DFT results

monoclinic TiSnS2Se2 in P2/m by LDA (VWN) -> Fermi-level density of states 0.280 states/eV per atom